Calculated properties

Mo3TiS4Se4 [P3m1]; LDA; average DOS within approximately ±0.4 eV of the Fermi level: 0.155 states/eV per atom
AlZn2Ag9 [P4/mmm], neutral Ag antisite on the Zn site, supercell size: 24 atoms; PBEsol; average DOS within approximately ±0.4 eV of the Fermi level: 0.279 states/eV per atom